DFT results

[r²SCAN+U] CaMo₃(BO₃)₄ [C2]: Curie Weiss temperature = 11 K
[DFT-r2SCAN] WNiRh [Imm2]: plasma frequency = 5.67 eV, rms Fermi velocity = 4.95 ×10⁵ m/s, resistivity times mean free path = 7.97 ×10⁻¹⁶ Ω m², lowest plasma frequency = 3.79 eV, highest plasma frequency = 7.34 eV, resistivity times mean free path along best axis = 4.82 ×10⁻¹⁶ Ω m²
[DFT-r2SCAN] Sr₃MnN₃ [Cmcm]: energy above hull = 16 meV/atom, cohesive energy = 4.15 eV/atom, density = 4.77 g/cm³
[DFT-r2SCAN] YPt₂Zn₄ [P4₂/mnm]: unscreened plasma energy of free electrons = 5.18 eV, least unscreened plasma energy over polarisations = 4.72 eV, lowest plasmon = 6.64 eV, plasmonic quality −ε1/ε2 at 633 nm = 0.54, sunlight absorbed by an opaque piece = 36 %, daylight through a 10 nm film = 31 %
[r²SCAN+rVV10] Cs₃GaSe₃ [P2₁/c]: nearest neighbours (Ga–Se) = 2.38 Å, nearest neighbours (Cs–Se) = 3.44 Å
[DFT-r2SCAN] Fe₂Co₄Ge₂C [I4/mmm]: field gradient Vzz (Fe) = -8.28 ×10²¹ V/m², field gradient's asymmetry (Fe) = 0.00, field gradient Vzz (Co) = -3.63 ×10²¹ V/m², field gradient's asymmetry (Co) = 0.09, quadrupole coupling size (Co) = 36.9 MHz, highest NQR line (Co) = 7.89 MHz
[r²SCAN+rVV10] Nb2O5 [P21/m]: electron mass within layers = 0.79 m_e, electron density of states mass = 2.7 m_e, effective density of conduction states at 300 K = 1.1e+20 per cm³, distance to the next conduction band = 0.00 eV, hole mass = 3.5 m_e, hole mass within layers = 3.2 m_e
[DFT-r2SCAN] NaAlF4 [Cmcm]: elastic constant (C11) = 218 GPa, elastic constant (C12) = 38.2 GPa, elastic constant (C13) = 48.2 GPa, elastic constant (C22) = 106 GPa, elastic constant (C23) = 33.8 GPa, elastic constant (C33) = 136 GPa